{"formula": "NbAsO5", "sg": "P4/nmm", "xc": "PET-MAD-S 1.6 (machine-learned potential)", "bulk modulus [GPa]": 95}
{"formula": "RbCoSe2", "sg": "C2/c, #15", "xc": "SevenNet-0 (machine-learned potential)", "Debye temperature from elastic constants [K]": 129.2}
{"formula": "half-Heusler URhSb", "xc": "LDA", "density of states within about 0.2 eV of the Fermi energy [states/eV per atom]": 2.156, "avg. Fermi velocity v_F [10⁵ m/s]": 0.562, "spin polarisation of the electronic states near the Fermi level [%]": 95.46, "max. atomic spin moment m_s [μ_B]": 1.949}
{"formula": "BaNb3O8", "sg": "P2_1/m, #11", "xc": "PBEsol+DMFT", "maximum PM-phase persistent d-shell moment [μ_B]": 0.448, "largest unscreened (instantaneous) d-shell local moment [μ_B]": 1.443}